Relaxed structures from a DFT study of Ag substituting for Ir at the Σ3 (111)[1-10] symmetric tilt grain boundary in CsCl-type IrAl

They can include metastable forms and reference structures, such as a clean host or a free molecule. Learned potentials proposed many of the starting structures, and made any amorphous part.

A periodic cell (AgAl64Ir63), relaxed in r2SCAN:
128
Lattice="11.9744 0 0 0 11.9744 0 0 0 11.9744" pbc="T T T"
Ir 3.014 0 0.001
Ir 5.986 0 0.001
Ir 8.957 0 0.001
Ag 11.973 0 0
Ir 2.996 2.999 0.001
Ir 5.986 2.998 0.001
Ir 8.975 2.999 0.001
Ir 11.973 3.015 0.001
Ir 2.997 5.987 0.001
Ir 5.986 5.987 0.001
Ir 8.974 5.988 0.001
Ir 11.973 5.987 0.001
Ir 2.997 8.976 0.001
Ir 5.986 8.976 0.001
Ir 8.975 8.976 0.001
Ir 11.973 8.96 0.001
Al 1.503 1.505 1.506
Al 4.49 1.492 1.492
Al 7.482 1.492 1.492
Al 10.468 1.505 1.505
Al 1.49 4.492 1.492
Al 4.488 4.49 1.497
Al 7.483 4.49 1.497
Al 10.481 4.492 1.492
Al 1.49 7.483 1.492
Al 4.488 7.485 1.497
Al 7.483 7.485 1.497
Al 10.481 7.483 1.492
Al 1.504 10.469 1.506
Al 4.49 10.483 1.492
Al 7.481 10.483 1.492
Al 10.468 10.47 1.506
Ir 2.997 0 2.999
Ir 5.986 0 2.999
Ir 8.975 0 2.999
Ir 11.973 0 3.017
Ir 2.994 2.996 2.996
Ir 5.986 2.993 2.994
Ir 8.977 2.996 2.996
Ir 11.973 2.999 2.998
Ir 2.992 5.987 2.994
Ir 5.986 5.987 2.994
Ir 8.98 5.987 2.994
Ir 11.973 5.987 2.999
Ir 2.994 8.979 2.996
Ir 5.986 8.981 2.994
Ir 8.977 8.979 2.996
Ir 11.973 8.976 2.998
Al 1.49 1.492 4.492
Al 4.488 1.497 4.49
Al 7.483 1.497 4.49
Al 10.481 1.492 4.492
Al 1.495 4.49 4.49
Al 4.489 4.49 4.491
Al 7.483 4.49 4.491
Al 10.476 4.49 4.49
Al 1.495 7.485 4.49
Al 4.489 7.484 4.491
Al 7.482 7.484 4.491
Al 10.476 7.485 4.49
Al 1.49 10.483 4.491
Al 4.488 10.477 4.49
Al 7.483 10.477 4.49
Al 10.481 10.483 4.492
Ir 2.997 0 5.987
Ir 5.986 0 5.988
Ir 8.975 0 5.988
Ir 11.973 0 5.988
Ir 2.991 2.993 5.988
Ir 5.986 2.994 5.988
Ir 8.98 2.994 5.988
Ir 11.973 2.998 5.988
Ir 2.992 5.987 5.988
Ir 5.986 5.987 5.988
Ir 8.979 5.987 5.988
Ir 11.973 5.987 5.988
Ir 2.991 8.981 5.988
Ir 5.986 8.981 5.988
Ir 8.98 8.981 5.988
Ir 11.973 8.976 5.988
Al 1.49 1.492 7.484
Al 4.488 1.497 7.485
Al 7.483 1.497 7.485
Al 10.481 1.492 7.484
Al 1.495 4.49 7.485
Al 4.489 4.49 7.485
Al 7.483 4.49 7.485
Al 10.476 4.49 7.485
Al 1.495 7.485 7.485
Al 4.489 7.484 7.485
Al 7.482 7.484 7.485
Al 10.476 7.485 7.485
Al 1.49 10.483 7.484
Al 4.488 10.477 7.485
Al 7.483 10.477 7.485
Al 10.481 10.483 7.484
Ir 2.997 0 8.977
Ir 5.985 0 8.976
Ir 8.974 0 8.977
Ir 11.973 0 8.958
Ir 2.994 2.996 8.979
Ir 5.986 2.993 8.982
Ir 8.977 2.996 8.979
Ir 11.973 2.999 8.977
Ir 2.992 5.987 8.982
Ir 5.986 5.987 8.982
Ir 8.979 5.987 8.982
Ir 11.973 5.987 8.976
Ir 2.994 8.979 8.979
Ir 5.986 8.981 8.982
Ir 8.977 8.979 8.979
Ir 11.973 8.976 8.977
Al 1.503 1.505 10.47
Al 4.49 1.492 10.483
Al 7.482 1.492 10.483
Al 10.468 1.505 10.47
Al 1.49 4.492 10.483
Al 4.488 4.49 10.478
Al 7.483 4.49 10.478
Al 10.481 4.492 10.483
Al 1.49 7.483 10.483
Al 4.488 7.485 10.478
Al 7.483 7.485 10.478
Al 10.481 7.483 10.483
Al 1.504 10.47 10.47
Al 4.49 10.483 10.483
Al 7.481 10.483 10.483
Al 10.468 10.469 10.47

A periodic cell (AgAl64Ir63), relaxed in r2SCAN with the first 20 atoms held:
128
Lattice="8.4672 0 0 4.2336 7.3328 0 0 0 28.9184" pbc="T T T"
Al 3.175 0.611 0
Al 7.409 0.611 0
Al 5.292 4.277 0
Al 9.526 4.277 0
Ir 3.175 3.055 1.289
Ir 7.409 3.055 1.289
Ir 5.292 6.722 1.289
Ir 9.526 6.722 1.289
Al 1.058 1.833 1.959
Al 5.292 1.833 1.959
Al 3.175 5.5 1.959
Al 7.409 5.5 1.959
Al 1.058 1.833 26.959
Al 5.292 1.833 26.959
Al 3.175 5.5 26.959
Al 7.409 5.5 26.959
Ir 3.175 3.055 27.63
Ir 7.409 3.055 27.63
Ir 5.292 6.722 27.63
Ir 9.526 6.722 27.63
Ir 3.175 0.611 2.965
Ir 7.409 0.611 2.967
Ir 5.292 4.278 2.966
Ir 9.526 4.278 2.966
Al 3.176 3.056 3.782
Al 7.41 3.056 3.78
Al 5.293 6.722 3.782
Al 9.527 6.722 3.782
Ir 1.06 1.834 4.657
Ir 5.293 1.833 4.657
Ir 3.176 5.5 4.658
Ir 7.41 5.5 4.657
Al 3.177 0.612 5.482
Al 7.41 0.611 5.486
Al 5.293 4.279 5.485
Al 9.528 4.279 5.486
Ir 3.177 3.057 6.374
Ir 7.411 3.056 6.366
Ir 5.293 6.722 6.374
Ir 9.528 6.722 6.374
Al 1.061 1.834 7.219
Al 5.295 1.834 7.219
Al 3.178 5.501 7.221
Al 7.411 5.501 7.219
Ir 3.178 0.612 8.068
Ir 7.412 0.615 8.077
Ir 5.297 4.278 8.077
Ir 9.527 4.278 8.077
Al 7.412 3.057 8.944
Al 3.179 3.058 8.969
Al 5.295 6.723 8.969
Al 9.529 6.723 8.969
Ir 1.065 1.833 9.789
Ir 5.292 1.833 9.789
Ir 3.179 5.502 9.784
Ir 7.412 5.505 9.789
Al 3.179 0.613 10.633
Al 7.413 0.596 10.67
Al 5.281 4.288 10.67
Al 9.544 4.288 10.669
Ir 7.412 3.057 11.448
Ir 3.179 3.044 11.512
Ir 5.308 6.731 11.513
Ir 9.518 6.73 11.512
Al 5.36 1.872 12.437
Al 9.464 1.872 12.438
Al 7.412 5.427 12.438
Al 3.179 5.501 12.518
Ag 3.179 0.613 13.159
Ir 7.413 0.62 13.171
Ir 5.302 4.276 13.171
Ir 9.523 4.276 13.17
Al 7.417 3.061 14.484
Al 3.182 3.095 14.564
Al 5.268 6.708 14.564
Al 9.563 6.708 14.564
Ir 3.178 0.613 15.795
Ir 7.413 0.613 15.761
Ir 5.295 4.28 15.761
Ir 9.531 4.281 15.761
Al 1.071 1.83 16.411
Al 5.285 1.83 16.412
Al 3.179 5.502 16.448
Al 7.413 5.513 16.411
Ir 3.179 3.072 17.444
Ir 7.413 3.058 17.425
Ir 5.285 6.718 17.445
Ir 9.542 6.717 17.444
Al 3.179 0.614 18.257
Al 7.412 0.617 18.257
Al 5.298 4.278 18.257
Al 9.527 4.278 18.258
Ir 1.063 1.835 19.128
Ir 5.294 1.835 19.128
Ir 3.179 5.502 19.143
Ir 7.412 5.503 19.128
Al 3.178 3.059 19.962
Al 7.412 3.058 19.952
Al 5.294 6.723 19.963
Al 9.53 6.723 19.962
Ir 3.178 0.613 20.846
Ir 7.411 0.616 20.848
Ir 5.297 4.278 20.848
Ir 9.526 4.278 20.848
Al 1.06 1.835 21.695
Al 5.295 1.835 21.695
Al 3.178 5.501 21.699
Al 7.411 5.501 21.695
Ir 3.177 3.056 22.55
Ir 7.411 3.057 22.549
Ir 5.294 6.723 22.55
Ir 9.527 6.723 22.55
Al 3.177 0.612 23.434
Al 7.41 0.613 23.434
Al 5.294 4.278 23.434
Al 9.527 4.278 23.434
Ir 1.06 1.834 24.263
Ir 5.293 1.834 24.263
Ir 3.176 5.5 24.263
Ir 7.41 5.501 24.263
Al 3.176 3.056 25.137
Al 7.41 3.056 25.137
Al 5.293 6.723 25.137
Al 9.526 6.723 25.137
Ir 3.175 0.611 25.954
Ir 7.409 0.611 25.953
Ir 5.292 4.278 25.954
Ir 9.526 4.278 25.954

A periodic cell (AgAl64Ir63), relaxed in r2SCAN with the first 20 atoms held:
128
Lattice="8.4672 0 0 4.2336 7.3328 0 0 0 28.9184" pbc="T T T"
Al 3.175 0.611 0
Al 7.409 0.611 0
Al 5.292 4.277 0
Al 9.526 4.277 0
Ir 3.175 3.055 1.289
Ir 7.409 3.055 1.289
Ir 5.292 6.722 1.289
Ir 9.526 6.722 1.289
Al 1.058 1.833 1.959
Al 5.292 1.833 1.959
Al 3.175 5.5 1.959
Al 7.409 5.5 1.959
Al 1.058 1.833 26.959
Al 5.292 1.833 26.959
Al 3.175 5.5 26.959
Al 7.409 5.5 26.959
Ir 3.175 3.055 27.63
Ir 7.409 3.055 27.63
Ir 5.292 6.722 27.63
Ir 9.526 6.722 27.63
Ir 3.175 0.613 2.964
Ir 7.409 0.611 2.965
Ir 5.291 4.277 2.965
Ir 9.527 4.277 2.964
Al 3.176 3.056 3.781
Al 7.41 3.056 3.781
Al 5.292 6.723 3.781
Al 9.526 6.723 3.781
Ir 7.41 5.501 4.648
Ir 1.059 1.834 4.658
Ir 5.293 1.834 4.658
Ir 3.176 5.501 4.658
Al 3.176 0.612 5.484
Al 7.41 0.613 5.481
Al 5.293 4.279 5.485
Al 9.526 4.279 5.484
Ir 3.176 3.057 6.368
Ir 7.41 3.064 6.37
Ir 5.299 6.72 6.37
Ir 9.521 6.721 6.371
Al 1.059 1.835 7.226
Al 5.295 1.835 7.226
Al 3.177 5.503 7.226
Al 7.41 5.502 7.213
Ir 3.177 0.617 8.08
Ir 7.411 0.614 8.053
Ir 5.29 4.278 8.08
Ir 9.53 4.278 8.08
Al 3.177 3.058 8.945
Al 7.411 3.046 8.954
Al 5.283 6.731 8.954
Al 9.538 6.731 8.954
Ir 1.071 1.842 9.8
Ir 5.284 1.842 9.8
Ir 3.177 5.491 9.8
Ir 7.41 5.502 9.772
Al 3.178 0.576 10.659
Al 7.411 0.614 10.667
Al 5.327 4.3 10.658
Al 9.495 4.3 10.659
Ir 7.411 3.05 11.475
Ir 5.287 6.729 11.475
Ir 9.535 6.729 11.475
Ag 3.178 3.059 11.636
Al 7.41 5.502 12.467
Al 5.339 1.809 12.564
Al 9.483 1.811 12.564
Al 11.643 5.555 12.564
Ir 3.177 0.569 13.158
Ir 7.412 0.616 13.185
Ir 5.333 4.303 13.159
Ir 9.488 4.304 13.158
Al 7.42 3.071 14.502
Al 5.311 6.723 14.502
Al 9.528 6.723 14.503
Al 3.185 3.061 14.613
Ir 3.183 0.621 15.765
Ir 7.416 0.613 15.766
Ir 5.294 4.277 15.764
Ir 9.539 4.276 15.765
Al 1.063 1.835 16.438
Al 5.3 1.835 16.438
Al 3.182 5.503 16.438
Al 7.415 5.502 16.415
Ir 3.182 3.058 17.447
Ir 7.415 3.06 17.437
Ir 5.301 6.723 17.437
Ir 9.529 6.723 17.438
Al 3.181 0.613 18.257
Al 7.414 0.613 18.258
Al 5.298 4.28 18.257
Al 9.531 4.28 18.257
Ir 1.063 1.835 19.133
Ir 5.299 1.835 19.133
Ir 3.181 5.503 19.133
Ir 7.414 5.501 19.129
Al 3.18 3.057 19.965
Al 7.414 3.057 19.96
Al 5.297 6.723 19.96
Al 9.53 6.723 19.96
Ir 3.18 0.613 20.846
Ir 7.413 0.613 20.848
Ir 5.296 4.279 20.846
Ir 9.53 4.279 20.846
Al 1.062 1.834 21.698
Al 5.296 1.834 21.698
Al 3.179 5.502 21.698
Al 7.413 5.501 21.696
Ir 3.179 3.057 22.55
Ir 7.412 3.057 22.549
Ir 5.296 6.723 22.549
Ir 9.528 6.723 22.549
Al 3.178 0.612 23.434
Al 7.411 0.612 23.434
Al 5.295 4.279 23.434
Al 9.528 4.279 23.434
Ir 1.06 1.834 24.263
Ir 5.294 1.834 24.263
Ir 3.177 5.5 24.263
Ir 7.411 5.5 24.263
Al 3.177 3.056 25.138
Al 7.41 3.056 25.137
Al 5.294 6.722 25.137
Al 9.527 6.722 25.137
Ir 3.176 0.611 25.954
Ir 7.41 0.611 25.953
Ir 5.293 4.278 25.954
Ir 9.526 4.278 25.954

A slab (AgAl64Ir63), relaxed in r2SCAN with the first 20 atoms held:
128
Lattice="8.4672 0 0 4.2336 7.3328 0 0 0 40.12" pbc="T T F"
Al 5.289 1.839 17.598
Al 9.523 1.839 17.598
Al 7.406 5.506 17.598
Al 11.639 5.506 17.598
Ir 3.172 3.061 18.259
Ir 7.406 3.061 18.259
Ir 5.289 6.728 18.259
Ir 9.523 6.728 18.259
Al 3.172 0.617 19.563
Al 7.406 0.617 19.563
Al 5.289 4.283 19.563
Al 9.523 4.283 19.563
Ir 3.172 3.061 20.841
Ir 7.406 3.061 20.841
Ir 5.289 6.728 20.841
Ir 9.523 6.728 20.841
Al 5.289 1.839 21.519
Al 9.523 1.839 21.519
Al 7.406 5.506 21.519
Al 11.639 5.506 21.519
Ir 7.406 0.645 6.526
Ir 5.315 4.268 6.527
Ir 9.498 4.269 6.527
Al 11.64 5.504 7.025
Al 1.082 1.823 7.106
Al 5.263 1.822 7.106
Al 7.406 5.536 7.104
Ir 3.172 3.035 8.039
Ir 5.31 6.739 8.04
Ir 9.502 6.739 8.04
Ir 7.406 3.06 8.084
Al 3.172 0.615 8.682
Al 7.406 0.615 8.903
Al 5.289 4.282 8.904
Al 9.523 4.282 8.904
Ir 1.066 1.831 9.767
Ir 5.279 1.831 9.767
Ir 7.406 5.517 9.767
Ir 11.64 5.504 9.8
Al 3.172 3.053 10.56
Al 7.406 3.06 10.573
Al 5.295 6.729 10.561
Al 9.517 6.729 10.561
Ir 3.172 0.616 11.465
Ir 7.406 0.622 11.489
Ir 5.295 4.279 11.489
Ir 9.518 4.279 11.489
Al 1.059 1.836 12.321
Al 5.286 1.836 12.321
Al 7.406 5.508 12.32
Al 11.64 5.504 12.33
Ir 3.172 3.062 13.177
Ir 7.406 3.06 13.187
Ir 5.288 6.726 13.177
Ir 9.524 6.726 13.177
Al 3.172 0.616 14.047
Al 7.406 0.617 14.064
Al 5.29 4.282 14.064
Al 9.522 4.282 14.064
Ir 5.288 1.838 14.894
Ir 9.524 1.838 14.894
Ir 7.406 5.507 14.894
Ir 11.64 5.505 14.896
Al 3.172 3.059 15.762
Al 7.406 3.061 15.764
Al 5.29 6.727 15.762
Al 9.522 6.728 15.762
Ir 3.172 0.617 16.582
Ir 7.406 0.617 16.585
Ir 5.289 4.284 16.585
Ir 9.523 4.284 16.585
Ir 3.172 0.617 22.523
Ir 7.406 0.617 22.521
Ir 5.289 4.283 22.522
Ir 9.523 4.283 22.522
Al 3.172 3.06 23.339
Al 7.406 3.059 23.338
Al 5.288 6.727 23.338
Al 9.523 6.727 23.338
Ir 5.289 1.838 24.215
Ir 9.523 1.838 24.215
Ir 7.406 5.504 24.212
Ir 11.639 5.504 24.215
Al 3.172 0.616 25.048
Al 7.406 0.615 25.045
Al 5.288 4.281 25.048
Al 9.524 4.281 25.048
Ir 3.172 3.059 25.928
Ir 7.406 3.056 25.927
Ir 5.287 6.726 25.927
Ir 9.525 6.726 25.927
Al 5.287 1.837 26.792
Al 9.525 1.837 26.792
Al 7.406 5.502 26.77
Al 11.639 5.499 26.792
Ir 3.172 0.612 27.636
Ir 7.406 0.612 27.636
Ir 5.29 4.279 27.636
Ir 9.522 4.279 27.636
Al 3.172 3.056 28.514
Al 7.406 3.053 28.511
Al 5.287 6.724 28.511
Al 9.525 6.724 28.511
Ir 7.406 5.499 29.321
Ir 1.06 1.835 29.356
Ir 5.284 1.835 29.356
Ir 3.172 5.493 29.355
Al 7.406 0.611 30.242
Al 3.172 0.615 30.273
Al 5.286 4.275 30.273
Al 9.526 4.275 30.273
Ir 7.406 3.049 31.031
Ir 3.172 3.054 31.046
Ir 5.285 6.723 31.031
Ir 9.527 6.723 31.031
Al 7.406 5.5 31.898
Al 1.065 1.839 32.168
Al 5.28 1.839 32.168
Al 3.172 5.49 32.169
Ir 7.406 0.612 32.73
Ir 3.172 0.608 32.789
Ir 5.293 4.28 32.788
Ir 9.519 4.28 32.788
Al 3.172 3.051 33.632
Al 7.406 2.962 33.652
Al 5.208 6.764 33.651
Al 9.604 6.764 33.651
Ag 7.406 5.5 34.451

A slab (AgAl64Ir63), relaxed in r2SCAN with the first 20 atoms held:
128
Lattice="8.4672 0 0 4.2336 7.3328 0 0 0 40.12" pbc="T T F"
Al 5.289 1.839 17.598
Al 9.523 1.839 17.598
Al 7.406 5.506 17.598
Al 11.639 5.506 17.598
Ir 3.172 3.061 18.259
Ir 7.406 3.061 18.259
Ir 5.289 6.728 18.259
Ir 9.523 6.728 18.259
Al 3.172 0.617 19.563
Al 7.406 0.617 19.563
Al 5.289 4.283 19.563
Al 9.523 4.283 19.563
Ir 3.172 3.061 20.841
Ir 7.406 3.061 20.841
Ir 5.289 6.728 20.841
Ir 9.523 6.728 20.841
Al 5.289 1.839 21.519
Al 9.523 1.839 21.519
Al 7.406 5.506 21.519
Al 11.639 5.506 21.519
Ag 3.171 0.617 6.257
Ir 7.404 0.618 6.501
Ir 5.286 4.286 6.502
Ir 9.523 4.286 6.502
Al 11.638 5.505 7.027
Al 5.342 1.871 7.111
Al 9.467 1.871 7.111
Al 7.404 5.442 7.109
Ir 3.171 3.023 8.015
Ir 5.32 6.746 8.016
Ir 9.489 6.746 8.016
Ir 7.405 3.061 8.078
Al 3.171 0.616 8.865
Al 7.405 0.603 8.886
Al 5.276 4.289 8.886
Al 9.533 4.289 8.886
Ir 5.284 1.836 9.76
Ir 9.526 1.836 9.76
Ir 7.405 5.511 9.759
Ir 11.638 5.505 9.768
Al 3.171 3.059 10.555
Al 7.405 3.061 10.579
Al 5.29 6.728 10.556
Al 9.52 6.728 10.556
Ir 3.171 0.616 11.478
Ir 7.405 0.619 11.479
Ir 5.291 4.281 11.479
Ir 9.519 4.281 11.479
Al 5.288 1.838 12.322
Al 9.523 1.838 12.322
Al 7.405 5.506 12.322
Al 11.639 5.505 12.323
Ir 3.172 3.061 13.172
Ir 7.405 3.061 13.183
Ir 5.288 6.726 13.173
Ir 9.523 6.726 13.173
Al 3.172 0.617 14.059
Al 7.405 0.616 14.061
Al 5.288 4.283 14.061
Al 9.523 4.283 14.061
Ir 5.288 1.839 14.891
Ir 9.523 1.839 14.891
Ir 7.405 5.506 14.891
Ir 11.639 5.505 14.89
Al 3.172 3.061 15.763
Al 7.405 3.061 15.766
Al 5.289 6.727 15.763
Al 9.522 6.727 15.763
Ir 3.172 0.618 16.582
Ir 7.406 0.617 16.581
Ir 5.288 4.284 16.582
Ir 9.523 4.284 16.581
Ir 3.172 0.617 22.522
Ir 7.406 0.617 22.521
Ir 5.289 4.283 22.521
Ir 9.523 4.283 22.521
Al 3.172 3.059 23.339
Al 7.406 3.059 23.339
Al 5.289 6.726 23.339
Al 9.523 6.726 23.339
Ir 5.289 1.837 24.214
Ir 9.523 1.837 24.214
Ir 7.406 5.504 24.214
Ir 11.639 5.504 24.214
Al 3.172 0.614 25.048
Al 7.406 0.614 25.048
Al 5.289 4.281 25.048
Al 9.523 4.281 25.048
Ir 3.172 3.058 25.925
Ir 7.406 3.058 25.925
Ir 5.289 6.724 25.925
Ir 9.523 6.724 25.925
Al 5.289 1.835 26.792
Al 9.523 1.835 26.792
Al 7.406 5.501 26.792
Al 11.639 5.501 26.792
Ir 3.172 0.612 27.633
Ir 7.406 0.612 27.633
Ir 5.289 4.278 27.633
Ir 9.523 4.278 27.633
Al 3.172 3.056 28.51
Al 7.406 3.056 28.51
Al 5.289 6.722 28.51
Al 9.523 6.722 28.51
Ir 5.289 1.833 29.347
Ir 9.523 1.833 29.347
Ir 7.406 5.499 29.347
Ir 11.639 5.499 29.347
Al 3.172 0.611 30.261
Al 7.406 0.611 30.261
Al 5.289 4.278 30.261
Al 9.523 4.278 30.261
Ir 3.172 3.055 31.019
Ir 7.406 3.055 31.019
Ir 5.289 6.721 31.019
Ir 9.523 6.721 31.018
Al 5.289 1.834 32.159
Al 9.523 1.834 32.159
Al 7.406 5.5 32.159
Al 11.639 5.5 32.159
Ir 3.172 0.613 32.749
Ir 7.406 0.612 32.749
Ir 5.289 4.279 32.749
Ir 9.523 4.279 32.749
Al 3.172 3.053 33.624
Al 7.406 3.053 33.624
Al 5.289 6.72 33.624
Al 9.523 6.72 33.624
